DFT-r2SCAN gives Sc₆GeS₄ in C2/m an atomic volume of 19.4 Å3/atom. rev-vdW-DF2 gives 4Ha-tantalum diselenide a formation energy of -0.81 eV/atom. the study of doping limits (r²SCAN+rVV10, against HSE06's band edges) predicts that CaCd₃S₄ in P4̄3m has an E_C − E_F at the n-type doping limit of -0.29 eV and a lowest Fermi level attainable by p-type doping, referenced to the VBM of 0.46 eV. DFT-r2SCAN predicts that the (101̄1) carbon dioxide surface in R3̄c has a surface energy of 0.06 J m-2. r²SCANh predicts that Be₁₆Si₁₅CAs₁₆P₁₆ in P1 has a magnetic moment of 0.00 Bohr magnetons per atom. r²SCAN+rVV10 gives AgZnInTe3 in C2221 a bulk elastic modulus of 47 GPa. a hydrogen-like model (on r²SCAN+rVV10's band mass) predicts that Agᵢ in MgHg₂S₃ in Imm2 (remark: a hydrogen-like estimate) has a donor ionization energy ΔE_D from the conduction band edge of 0.01 eV and a deepest defect energy level (above the VBM or below the CBM, whichever is closer) of 0.01 eV. DFT-r2SCAN gives the (100) surface of BaAg4Ga2 in Cmmm a WF of 3.61 eV. NEVPT2 gives HgCdTeS in R3m a Co²⁺ ⁴T_1(F) absorption band energy of 0.604 eV and an energy of the ⁴T_1(⁴P) absorption band of Co²⁺ of 2.23 eV. DFT-r2SCAN predicts that AgIn3Sb2Te2 in P-4m2 (remark: no self-trapped carrier was found) has an energy gain upon hole self-trapping of 0.00 eV. DFT-r2SCAN predicts that Co₁₃Pt₂ in P1̄ has a magnetic moment of 1.76 Bohr magnetons per atom. DFT-r2SCAN gives Hf2NbIn in Cmcm a shear elastic modulus of 51 GPa and an elastic modulus of 133 GPa. DFT-HSE06 gives terbium arsenate in I4₁/amd (remark: 4f levels left out) a theoretical bandgap energy of 6.08 eV. HSEsol gives K₇LiCa₈Bi₈Cl₄₈ in P1 a magnetic moment of 0.00 Bohr magnetons per atom. DFT-r2SCAN predicts that the (001) Ti₄Cd₂O surface in C2/m has a surface energy of 1.31 J m-2. PBE0 predicts that Sr₃Cu₂Sc₂O₅S₂ in I4/mmm has a formation energy of -2.57 eV/atom.